crystal & space group & system & functional & result \\
\hline
AlMoV2 & P4_2/mmc & W on the Mo site, W doping level: 25% & r2SCAN meta-GGA & N(E) within ~0.4 eV of E_F 1.089 states/eV per atom \\
CrCoAs2 (100) & Pmn2_1 & d_slab = 6.9 Å & rMS-RPBEl & N(E) within ~0.4 eV of E_F 0.490 states/eV per atom; electron spin polarization in an energy window around E_F 18.69 %; highest spin moment of any atom 3.263 μB \\
Zn2Cd4BeMgTe8 & Cm & - & HSE06 hybrid DFT & average electron effective mass 0.13 m_e \\
Ti5Te & Cmmm & neutral Ti monovacancy (site 2 of 3), 36-atom supercell & r²SCAN+rVV10 & N(E) within ~0.4 eV of E_F 1.183 states/eV per atom \\